Simulation summary

When monoclinic BaAuZn11 in C2/m is calculated with DFT (r2SCAN), the states at the Fermi level per eV per atom of its element (Ba 5d) is 0.96, the states at the Fermi level per eV per atom of its element (Au 5d) is 0.079 and the states at the Fermi level per eV per atom of its element (Zn 3d) is 0.007.
When orthorhombic BaCoAs2 in Fmm2 is calculated with DFT (r2SCAN), the states at the Fermi level per eV per atom of its element (Ba 5d) is 0.26, the states at the Fermi level per eV per atom of its element (Co 3d) is 0.76, the states at the Fermi level per eV per atom of its element (As 4s) is 0.008 and the states at the Fermi level per eV per atom of its element (As 4p) is 0.23.
We ran DFT (r2SCAN) on EuNi9Si2 in I41/amd and found that its states at the Fermi level per eV per atom of its element (Eu 5d) is 0.25, its states at the Fermi level per eV per atom of its element (Eu 4f) is 3.48, its states at the Fermi level per eV per atom of its element (Ni 3d) is 0.88 and its states at the Fermi level per eV per atom of its element (Si 3p) is 0.18.
We ran DFT (r2SCAN) on tetragonal Zr3CoRu2 in P4/mmm and found that its states at the Fermi level per eV per atom of its element (Zr 4d) is 0.48, its states at the Fermi level per eV per atom of its element (Co 3d) is 0.29 and its states at the Fermi level per eV per atom of its element (Ru 4d) is 0.20.
When rhombohedral YMg3Cu8 in R3m is calculated with DFT (r2SCAN), the states at the Fermi level per eV per atom of its element (Y 4d) is 1.49 and the states at the Fermi level per eV per atom of its element (Cu 3d) is 0.13.
When tetragonal YMg4Rh5 in P4/mmm is calculated with DFT (r2SCAN), the states at the Fermi level per eV per atom of its element (Y 4d) is 0.32 and the states at the Fermi level per eV per atom of its element (Rh 4d) is 0.52.
We ran DFT (r2SCAN) on Sc2HfP3 in C2/m and found that its states at the Fermi level per eV per atom of its element (Sc 3d) is 0.33, its states at the Fermi level per eV per atom of its element (Hf 5d) is 0.47 and its states at the Fermi level per eV per atom of its element (P 3p) is 0.086.
We ran DFT (r2SCAN) on rhombohedral Ca3Rh2 in R-3 and found that its states at the Fermi level per eV per atom of its element (Ca 3d) is 0.24 and its states at the Fermi level per eV per atom of its element (Rh 4d) is 0.51.
We ran DFT (r2SCAN) on orthorhombic Nb3Rh2Ir3 in Immm and found that its states at the Fermi level per eV per atom of its element (Nb 4d) is 0.87, its states at the Fermi level per eV per atom of its element (Rh 4d) is 0.51 and its states at the Fermi level per eV per atom of its element (Ir 5d) is 0.53.
We ran DFT (r2SCAN) on monoclinic Y3Rh2Ga4 in C2/m and found that its states at the Fermi level per eV per atom of its element (Y 4d) is 0.56, its states at the Fermi level per eV per atom of its element (Rh 4d) is 0.60, its states at the Fermi level per eV per atom of its element (Ga 4s) is 0.032 and its states at the Fermi level per eV per atom of its element (Ga 4p) is 0.49.
We ran DFT (r2SCAN) on NbCoRuAl in F-43m and found that its states at the Fermi level per eV per atom of its element (Nb 4d) is 0.45, its states at the Fermi level per eV per atom of its element (Co 3d) is 0.35, its states at the Fermi level per eV per atom of its element (Ru 4d) is 0.29 and its states at the Fermi level per eV per atom of its element (Al 3p) is 0.19.
When monoclinic Sc3AsTe in P21/m is calculated with DFT (r2SCAN), the states at the Fermi level per eV per atom of its element (Sc 3d) is 0.79, the states at the Fermi level per eV per atom of its element (As 4s) is 0.003, the states at the Fermi level per eV per atom of its element (As 4p) is 0.043, the states at the Fermi level per eV per atom of its element (Te 5s) is 0.004 and the states at the Fermi level per eV per atom of its element (Te 5p) is 0.039.
We ran DFT (r2SCAN) on tetragonal SrRhPdSnSb in P4/nmm and found that its states at the Fermi level per eV per atom of its element (Sr 4d) is 0.38, its states at the Fermi level per eV per atom of its element (Rh 4d) is 0.69, its states at the Fermi level per eV per atom of its element (Pd 4d) is 0.16, its states at the Fermi level per eV per atom of its element (Sn 5s) is 0.064, its states at the Fermi level per eV per atom of its element (Sn 5p) is 0.34 and its states at the Fermi level per eV per atom of its element (Sb 5s) is 0.023.
We ran DFT (r2SCAN) on cubic CrRhGa2 in Fm-3m and found that its states at the Fermi level per eV per atom of its element (Cr 3d) is 0.72, its states at the Fermi level per eV per atom of its element (Rh 4d) is 0.58, its states at the Fermi level per eV per atom of its element (Ga 4s) is 0.057 and its states at the Fermi level per eV per atom of its element (Ga 4p) is 0.18.
We ran DFT (r2SCAN) on tetragonal BaAu4Al4 in P42/nmc and found that its states at the Fermi level per eV per atom of its element (Ba 5d) is 0.63, its states at the Fermi level per eV per atom of its element (Au 5d) is 0.084 and its states at the Fermi level per eV per atom of its element (Al 3p) is 0.46.
We ran DFT (r2SCAN) on tetragonal Ca3Au2Sn in P4/mmm and found that its states at the Fermi level per eV per atom of its element (Ca 3d) is 0.39, its states at the Fermi level per eV per atom of its element (Au 5d) is 0.037, its states at the Fermi level per eV per atom of its element (Sn 5s) is 0.035 and its states at the Fermi level per eV per atom of its element (Sn 5p) is 0.38.
We ran DFT (r2SCAN) on tetragonal WNi2Ru in P4/mmm and found that its states at the Fermi level per eV per atom of its element (W 5d) is 1.06, its states at the Fermi level per eV per atom of its element (Ni 3d) is 0.52 and its states at the Fermi level per eV per atom of its element (Ru 4d) is 0.25.
When trigonal Sc9Sn3C2 in P-3m1 is calculated with DFT (r2SCAN), the states at the Fermi level per eV per atom of its element (Sc 3d) is 0.94, the states at the Fermi level per eV per atom of its element (Sn 5s) is 0.004, the states at the Fermi level per eV per atom of its element (Sn 5p) is 0.088 and the states at the Fermi level per eV per atom of its element (C 2p) is 0.080.
When monoclinic AgSnSb2Te4 in P2/m is calculated with r²SCAN+rVV10, the states at the Fermi level per eV per atom of its element (Ag 4d) is 0.019, the states at the Fermi level per eV per atom of its element (Sn 5s) is 0.029, the states at the Fermi level per eV per atom of its element (Sn 5p) is 0.97, the states at the Fermi level per eV per atom of its element (Sb 5s) is 0.015, the states at the Fermi level per eV per atom of its element (Sb 5p) is 1.07 and the states at the Fermi level per eV per atom of its element (Te 5s) is 0.069.
We ran DFT (r2SCAN) on orthorhombic Th3AuC in Cmcm and found that its states at the Fermi level per eV per atom of its element (Th 6d) is 0.73, its states at the Fermi level per eV per atom of its element (Th 5f) is 0.24, its states at the Fermi level per eV per atom of its element (Au 5d) is 0.073 and its states at the Fermi level per eV per atom of its element (C 2p) is 0.19.
When rhombohedral Bi4As3 in R-3m is calculated with r²SCAN+rVV10, the states at the Fermi level per eV per atom of its element (Bi 6s) is 0.026, the states at the Fermi level per eV per atom of its element (Bi 6p) is 0.59, the states at the Fermi level per eV per atom of its element (As 4s) is 0.077 and the states at the Fermi level per eV per atom of its element (As 4p) is 0.19.
When Pd4BBi in C2/c is calculated with DFT (r2SCAN), the states at the Fermi level per eV per atom of its element (Pd 4d) is 0.20, the states at the Fermi level per eV per atom of its element (B 2p) is 0.23, the states at the Fermi level per eV per atom of its element (Bi 6s) is 0.066 and the states at the Fermi level per eV per atom of its element (Bi 6p) is 0.39.
We ran r²SCAN+rVV10 on orthorhombic Fe3Te2 in Ibam and found that its states at the Fermi level per eV per atom of its element (Fe 3d) is 0.41, its states at the Fermi level per eV per atom of its element (Te 5s) is 0.006 and its states at the Fermi level per eV per atom of its element (Te 5p) is 0.45.
We ran DFT (r2SCAN) on monoclinic Pd8Pt2In in C2/m and found that its states at the Fermi level per eV per atom of its element (Pd 4d) is 1.23, its states at the Fermi level per eV per atom of its element (Pt 5d) is 1.78, its states at the Fermi level per eV per atom of its element (In 5s) is 0.074 and its states at the Fermi level per eV per atom of its element (In 5p) is 0.16.